Calculated properties

the aqueous reaction H3PO4 + Si(OH)3(OSiF(OH)2) → Si(OH)3(OP(O)(OH)2) + SiF(OH)3 (undissociated molecules at 1 mol/L in pure water, no explicit solvent) was studied in ωB97M-V/C-PCM//B3LYP-D4 (remark: checked against only a few measurements), where its G(products) − G(reactants) at 25 °C equals 8.5 kJ mol⁻¹.

A Se_{O} center in monoclinic zirconium oxide (3-fold Zr-coordinated O site, mean distance 2.09 Å, total magnetic moment 0 μB for q = 0 and 1 μB for q = -1) was studied in HISS (remark: this method missed its lab check), where its (0/−1) acceptor level above the valence band equals 5.77 eV and its (0/−1) acceptor level below the conduction band equals 0.37 eV.

Within ωB97M-V//r²SCAN+rVV10, the reaction Sn* + NMe3(g) → Sn(NMe3)* at a top Sn atom (originally bonded to 6 F) on (001) SnF4 surface (in-plane supercell area: 1.65 nm2) (remark: not checked against measurements) is found to have an energy change on ligand uptake of -1.90 eV.

Sc on Hf's site next to Y on Hf's site in HfZrO4 (Pc) (polar orthorhombic phase, Hf and Zr in alternate (001) planes, charge -1, spin 1/2, about C1 symmetry, nucleus: Y with 7 O at 2.16 to 2.43 Å, part of the defect, 2.43 Å from the atom with the most spin) was studied in PBEsol on HSE06 geometries (remark: this charge is never the stable one; the isotropic part lacks core polarization), where its ⁸⁹Y isotropic hyperfine coupling constant equals -1.79 MHz and its A_dip(⁸⁹Y) (A∥ = A_iso + 2A_dip) equals -1.84 MHz.

Within BEEF-vdW on rescaled rev-vdW-DF2 geometries, atomic P on the Nb(110) surface (1.6 P atoms/nm², most stable site) (remark: the same calculation in rev-vdW-DF2 missed its lab check on pure metals) is found to have an adsorption energy of P relative to gas-phase PH3 − 3/2 H2 (negative = exothermic) of -2.17 eV.

Within r²SCAN on r²SCAN+rVV10 geometries, a surface Al atom (bonded to 3 O, and to N of the adsorbate; 0.3 Å above the adsorbate-free surface's top heavy atom) beside intact adsorbed HNEtMe on clean α-Al2O3(0001) (adsorbed at an areal density of 0.73/nm²) is found to have a Bader charge on Al in the ground state of 2.46 e and a Q_Bader of Al (final state, incl. core-hole charge) of 2.94 e.

O3 adsorbed on bare anatase TiO2(001) (coverage 0.78 per nm², intact) was studied in r²SCAN+rVV10 (remark: the real surface's reconstruction is left out; the surface is metastable, as it has a lower form; at best metastable, as a reacted form is lower in r2SCAN+rVV10; a bond of the surface opens), where its energy of adsorption, negative when adsorption is favorable equals -1.43 eV.

Within r²SCAN, an O atom (bonded to 1 Ga and 2 Zn at 1.81 to 1.96 Å) in amorphous Ga-Zn mixed oxide with a molar Ga-to-Zn ratio of 1:1 (defect-free, melt-quenched sample 5) (remark: such values missed their lab check; a learned potential made the glass) is found to have a ¹⁷O QCC (C_Q) of 4.24 MHz and a quadrupolar asymmetry of 0.79.